Compound	Space group	Case	Method	Result
Cu2InAlO4	C2/m	+1% strain along the [100] axis, no transverse cell relaxation	PBEsol	mean distance to the nearest neighbour 1.897 Å; shortest distance from Al to its first shell of neighbours 1.917 Å; longest distance from Al to its first shell of neighbours 1.979 Å
ordered Ga0.2Al0.8Sb	R3m	(0001) in-plane biaxial strain of +1.5%, no out-of-plane cell relaxation	PBE	mean distance to the nearest neighbour 2.712 Å; shortest distance from Al to its first shell of neighbours 2.710 Å; longest distance from Al to its first shell of neighbours 2.729 Å
Li8HfO6	R-3	(0001) in-plane biaxial strain of +2%, no out-of-plane cell relaxation	PBE	mean distance to the nearest neighbour 1.976 Å; shortest distance from O to its first shell of neighbours 1.935 Å; longest distance from O to its first shell of neighbours 2.149 Å
berlinite (aluminum phosphate)	P3_121	using the GaPO4 cell parameters	PBEsol	mean distance to the nearest neighbour 1.569 Å; mean distance from the Al site to its 4 nearest neighbours 1.746 Å